{"compound": "amorphous SiO2 surface with 4.1 OH groups per nm²", "system": "band of the antisymmetric deformation of CH3 bonded to O (6 modes per cell) at the reacting site before the step O-H* + O-Hf(OMe)3* → (O)2Hf(OMe)2* + MeOH (earlier: Hf(OMe)4 monomer binds at O-H and loses OMe as MeOH), 1.5 nm² surface cell", "method": "r2SCAN+rVV10", "remark": "not checked against measurements; one small patch, and a learned potential made the glass", "infrared intensity per cell for polarization perpendicular to the surface [km/mol]": 4.4}